| formula | space group | case | method | shear modulus G at small strain [GPa] |
|---|---|---|---|---|
| indium arsenide | F-43m, No. 216 | shear plane (110), shear direction [001], remaining stresses zero | r2SCAN meta-GGA | 39 |
| sodium chloride | Fm-3m, No. 225 | shear plane (111), shear direction [11-2], remaining stresses zero | r2SCAN meta-GGA | 19.5 |